Simulation summary

Crystal & Space group & System & Method & Remark & Isotropic part of the ²⁹Si hyperfine tensor [MHz] & Anisotropic ²⁹Si hyperfine constant b (A∥ = a + 2b) [MHz] \\
\hline
4H-SiC & P63mc & Sc on Si's site next to vanadium (V, which isn't a vacancy) on Si's site, 4H polytype, charge -1, spin 1/2, on the quasi-cubic site of Si and the quasi-cubic site of Si, about C1 symmetry, nucleus: Si with 4 C at 1.83 to 1.91 Å, 3.09 Å from the atom with the most spin & DFT-HSE06 & the isotropic part lacks core polarization & -32.3 & -1.71 \\